r2SCAN+rVV10//rev-vdW-DF2 predicts that the reaction Ir(C2H4)2(Cp)* → Ir(cyclo[CCHCHCHCH])(C2H4)2* + H* on Ir(211) precovered with 7.7 O per nm² (1.82 nm² cell) (remark: the same calculation in rev-vdW-DF2 missed its lab check on clean surfaces' barriers) has a forward activation barrier from the adsorbed reactant of 0.71 eV. r2SCAN+rVV10//rev-vdW-DF2 predicts that the reaction Si2Cl6* → 2 SiCl3* on Si-terminated CoSi2(111) precovered with 3.4 acac per nm² (1.49 nm² cell, acac: acetylacetonate) (remark: the same calculation in rev-vdW-DF2 missed its lab check on clean surfaces' barriers; the surface itself rearranges; the layer rearranges into a lower form than its reference; the layer has a lower arrangement that the search missed; counts from the reactant's rearranged layer; the top may be too high, as its layer is in a higher form than the reactant's; the barrier may be too low, as DFT didn't follow the whole path) has a forward activation barrier from the adsorbed reactant of 2.64 eV. rev-vdW-DF2 predicts that the reaction SiH3N(CH3)2* → SiH2N(CH3)2* + H* on Si-terminated tetragonal WSi2(112) precovered with 18.5 W per nm² (1.24 nm² cell) (remark: this method missed its lab check on clean surfaces' barriers; a pose with a barely broken bond is lower; an adsorbed state may be short-lived; it may split as it lands; the saddle has no imaginary mode on a rigid slab; the layer is metastable) has a forward activation barrier from the adsorbed reactant of 0.16 eV. rev-vdW-DF2 predicts that SiH3Cl* → SiH2Cl* + H* on Ni/Si-terminated NiSi(111) with 1.9 (Cp) per nm² already adsorbed (A = 1.54 nm²) (remark: this method missed its lab check on clean surfaces' barriers; an adsorbed state may be short-lived; the surface itself rearranges) has a forward activation barrier from the adsorbed reactant of 0.26 eV. r2SCAN+rVV10//rev-vdW-DF2 gives the reaction Ru(Me-amd)2(CO)2* → Ru(Me-amd)2(CO)* + CO* on Ru(0001) precovered with 5.0 H per nm² (1.59 nm² cell, Me-amd: N,N'-dimethylacetamidinate) (remark: the same calculation in rev-vdW-DF2 missed its lab check on clean surfaces' barriers; the search may have missed a lower arrangement of the layer) a forward activation barrier from the adsorbed reactant of 0.28 eV and an apparent activation barrier, referenced to the gas-phase reactant of -5.04 eV. RPBE//rev-vdW-DF2 predicts that adsorbed HCHO → adsorbed HCO + adsorbed H on Rh(111) bearing 2.5 Me-amd ligands per nm² (1.57 nm² cell, Me-amd: N,N'-dimethylacetamidinate) has a forward activation barrier from the adsorbed reactant of 0.12 eV and a reverse Ea relative to isolated adsorbed products of 0.67 eV. RPBE//rev-vdW-DF2 gives cleavage of hydrogen from surface-bound MoO(OH)Br2, with MoO2Br2 and H both staying adsorbed, on Mo5Si3(110) terminated by silicon (remark: the barrier may be too low, as DFT didn't follow the whole path) a forward activation barrier from the adsorbed reactant of 1.35 eV. r2SCAN+rVV10//rev-vdW-DF2 predicts that the elementary step CH2C(CH)O* → CH2C(C)O* + H* on the Al/Cu-terminated η2-CuAl(001) surface, with cell axes ordered b < c < a (remark: the same calculation in rev-vdW-DF2 missed its lab check) has a forward activation barrier from the adsorbed reactant of 1.44 eV. rev-vdW-DF2 gives the reaction Hf(CpH)(NH2)Cl* → Hf(NH2)Cl* + CpH* on Hf/N-terminated HfN(100) (remark: this method missed its lab check; the barrier may be too low, as DFT didn't follow the whole path) a forward activation barrier from the adsorbed reactant of 1.64 eV. optB88-vdW//rev-vdW-DF2 predicts that the surface reaction SiH4_ads → SiH3_ads + H_ads on Mo(110) with 2.7 × 10¹⁴ cm⁻² of preadsorbed N(CH3)2 (A = 1.12 nm²) (remark: the same calculation in rev-vdW-DF2 missed its lab check on clean surfaces' barriers; an adsorbed state may be short-lived; it may split as it lands) has a forward activation barrier from the adsorbed reactant of 0.02 eV. RPBE//rev-vdW-DF2 predicts that the reaction acac* → CH3C(O)CHC(CH2)O* + H* on Al/Cu-terminated θ-CuAl2(101) (acac: acetylacetonate) has a forward activation barrier from the adsorbed reactant of 1.29 eV. RPBE//rev-vdW-DF2 predicts that chlorine transfer to the surface (SiCl2* → SiCl* + Cl*) on Si-terminated Mo3Si(110) with an initial Si adatom density of 14.8 nm⁻² (A = 1.35 nm²) (remark: an adsorbed state may be short-lived; the layer has a lower arrangement that the search missed) has a forward activation barrier from the adsorbed reactant of 0.57 eV.